{"formula": "Zr3TiSb5", "sg": "P63/mcm", "xc": "r2SCAN", "ΔEf [eV per atom]": -0.51}